Simulation summary

formula, system, theory, remark, "initial-state Ti 2p binding-energy shift caused by the defect (mean over 5 atoms 2.2 Å from the defect's centre, the lower in value of 2 sorts there) [eV]", "initial-state Ti 2p binding-energy shift caused by the defect (one atom 2.2 Å from the defect's centre, the higher in value of 2 sorts there) [eV]", initial-state N 1s binding-energy shift caused by the defect (mean over 2 atoms 2.9 Å from the defect's centre) [eV], initial-state N 1s binding-energy shift caused by the defect (mean over 8 atoms 3.0 Å from the defect's centre) [eV], initial-state N 1s binding-energy shift caused by the defect (one atom 3.1 Å from the defect's centre) [eV]
monoclinic HfO2(010) sandwiched between TiN(001) electrodes, "N vacancy (4.2 Å into the electrode from the electrode's outer plane; nearest its centre are Ti at 2.2 Å, Ti at 2.2 Å and Ti at 2.2 Å) in a stack", PBEsol on r2SCAN geometries, "atoms' shifts narrowly missed their lab check; one small model of the interface; the stack has a lower, rebuilt form", -0.29, -0.25, 0.07, 0.05, 0.00